Computed values

We ran optB88-vdW//rev-vdW-DF2 on CH2NC adsorbed on Si-terminated IrSi(011) (axes b < a < c) (remark: the same calculation in rev-vdW-DF2 missed its lab check) and found that its formation energy relative to CH₄(g), NH₃(g) and H₂(g) is 2.80 eV.

When Ru(PF₃) on Ru(0001) with 5.9 preadsorbed CO per nm² (lateral cell area: 1.02 nm²) is calculated with optB88-vdW//rev-vdW-DF2 (remark: the same calculation in rev-vdW-DF2 missed its lab check on clean surfaces), the formation energy relative to Ru(s), HF(g), PH₃(g) and H₂(g) is -1.62 eV.

We ran RPBE//rev-vdW-DF2 on H adatom on Ir(111) precovered with 5.6 CO per nm² (lateral cell area: 1.61 nm²) (remark: the same calculation in rev-vdW-DF2 missed its lab check on clean surfaces) and found that its formation energy relative to H₂(g) is -0.30 eV.

We ran optB88-vdW//rev-vdW-DF2 on Mo(PF3)3 adsorbed on Si-terminated hexagonal MoSi2(10-11) (remark: the same calculation in rev-vdW-DF2 missed its lab check) and found that its formation energy relative to Mo(s), HF(g), PH₃(g) and H₂(g) is -7.84 eV.

We ran HSE on the interstitial O₂ molecule in InGaZnO₄ (amorphous) (averaged over sites adjacent to voids, EF at the CBM, relative to O₂ gas) (remark: a learned potential made the glass; not checked against measurements, and a related check on crystals missed; without dispersion) and found that its formation energy in charge state 0 is 1.03 eV, its formation energy in charge state -1 is 0.22 eV and its formation energy in charge state -2 is -0.19 eV.

We ran rev-vdW-DF2 on Rh(211) with adsorbed cyclo-CCCH₂CH₂CCCH₂CH (remark: this method missed its lab check) and found that its formation energy w.r.t. CH₄(g) + H₂(g) is 7.06 eV.

When interstitial oxygen in amorphous indium gallium zinc oxide (In:Ga:Zn = 1:3:2) (at a site where it rests at charge 0 as a peroxide ion, with O bonded to Zn at 1.98 Å, Zn at 2.07 Å, and O bonded to Ga at 1.85 Å, Ga at 2.13 Å, Fermi level at the conduction band minimum, against ½O2) is calculated with DD-PBE0 (remark: a learned potential made the glass; not checked against measurements, and a related check on crystals missed; a single hole may be bound too weakly; one site in one model; includes a lasting rearrangement of the glass), the formation energy in charge state -1 is -0.40 eV.

We ran r²SCAN on oxygen vacancy in amorphous In–Ga–Zn–O (In:Ga:Zn = 3:1:1) (site average, EF at the conduction-band edge, referenced to ½O₂) (remark: a learned potential made the glass; not checked against measurements) and found that its formation energy in charge state +2 is 2.54 eV.

We ran optB88-vdW//rev-vdW-DF2 on CFC(O)CCO adsorbed on Cu(111) (remark: the same calculation in rev-vdW-DF2 missed its lab check) and found that its formation energy w.r.t. H₂O(g) + CH₄(g) + HF(g) + H₂(g) is 8.50 eV.

We ran rev-vdW-DF2 on SiCl adsorbed on the Mo(110) surface precovered with 16.9 × 10^14 Si atoms/cm² (lateral cell area: 1.12 nm²) (remark: this method missed its lab check on clean surfaces; the surface itself rearranges) and found that its formation energy relative to SiH₄(g), HCl(g) and H₂(g) is -1.12 eV.

When oxygen vacancy near the HfO₂/Si(001) interface (0.3 Å into the amorphous HfO2 from interface 1, the upper (001) face of Si against HfO2, at a site bonded to 1 Hf + 2 Si, Fermi level at the VBM of Si, against O2 molecules) is calculated with r²SCAN (remark: one site in one model; a lower structure may be missing; not checked against measurements), the defect formation energy in charge state +2 is 5.87 eV.

We ran r²SCAN on an O vacancy near the interface of amorphous HfO2 on amorphous InGaZnO4 (5.7 Å into the amorphous HfO2 from interface 1, at a site bonded to 3 Hf, Fermi level at the VBM of amorphous InGaZnO4, against O2 molecules) (remark: one site in one model; a lower structure may be missing; not checked against measurements) and found that its defect formation energy in charge state +2 is -1.40 eV.

When one F atom replacing one O atom in amorphous In-Zn oxide (In:Zn atomic ratio 1:5) (fourfold oxygen site, Zn–O bonds of 1.96, 1.99, 2.01 and 2.09 Å before substitution, εF at the CBM, ½F₂ and ½O₂ as references) is calculated with HSE06 (relaxed in HSE06) (remark: a learned potential made the glass; not checked against measurements; one site in one model; includes a lasting rearrangement of the glass), the formation energy in charge state -1 is 0.90 eV.

When CH₃C(CH)O(ads) on Ni(111) is calculated with RPBE//rev-vdW-DF2 (remark: the same calculation in rev-vdW-DF2 missed its lab check), the formation energy relative to CH₄(g), H₂O(g) and H₂(g) is 3.95 eV.

When O interstitial in an amorphous In-Ga mixed oxide (In:Ga = 1:1 by moles of metal) (at a site where it rests at charge 0 as a peroxide ion, with O bonded to Ga at 1.96 Å, Ga at 2.01 Å, and O bonded to Ga at 1.89 Å, Fermi level at the conduction band minimum, against ½O2) is calculated with HSE (remark: a learned potential made the glass; not checked against measurements, and a related check on crystals missed; a single hole may be bound too weakly; one site in one model), the formation energy in charge state -1 is 0.48 eV.

We ran RPBE//rev-vdW-DF2 on the Si-terminated TiSi(210) slab with CCHC adsorbed (bulk axes b < c < a) (remark: the same calculation in rev-vdW-DF2 missed its lab check) and found that its formation energy w.r.t. CH₄(g) + H₂(g) is 5.11 eV.